underdense amorphous InGaZnO4 of density 5.53 g/cm³, O atom (bonded to 2 Ga and 1 Zn; 2.95 Å from the defect) at an O vacancy holding one H (charge -1; as H on metal; the missing O was bonded to 1 In and 2 Ga; nearest metals Ga at 1.6 Å, In at 2.3 Å, Ga at 2.6 Å, Zn at 3.5 Å and Ga at 3.5 Å) / HSE06 on r²SCAN geometries (remark: such values missed their lab check; a learned potential made the glass; metals trap two of the electrons, and in HSE06 such forms are almost never as stable as charge +1; includes a lasting rearrangement of the glass) / ¹⁷O C_Q 5.30 MHz